Calculated properties

- ordered Ga0.125Al0.875N (Cm, No. 8), Mo_i, alloy with ordered site occupancies: DD-RSH-CAM (remark: the guest may have taken a host atom's site) nearest-neighbour Mo–N distance, charge state +5 1.88 angstrom